{"compound": "SrNiH3", "space_group": "P63/mmc", "system": "(10-10) surface, no spin", "method": "DFT-r2SCAN", "γ_surf [J/m²]": 0.73}
{"compound": "B8 BeS", "method": "DFT-HSE06", "calculated direct band gap [eV]": 4.44, "theoretical density [g/cm3]": 2.80, "ΔE vs. competing phases [meV/atom]": 555, "measured": "BeS (ZnS type, F-43m): density 2.36 g/cm³"}
{"compound": "orthorhombic NiCr₂O₇ (nickel chromium oxide)", "space_group": "Pnma, No. 62", "method": "r2SCAN+U", "remark": "the magnetic order is undecided", "net magnetization [μB/atom]": 0.20}
{"compound": "cubic Nd₂Mn₂O₇ (neodymium manganese oxide)", "space_group": "Fd3̄m, No. 227", "method": "DFT-HSE06", "frequency of the most intense IR-active phonon with the HSE06 hybrid functional [1/cm]": 335, "maximum IR mode intensity calculated with HSE06 [km/mol per formula unit]": 8188, "ΣI_IR/V (all modes, HSE06) [km/mol per Å³]": 112.63, "fraction of the total IR intensity in the strongest line (HSE06) [%]": 56, "maximum phonon frequency ω_max at Γ (HSE06, no NAC) [1/cm]": 660}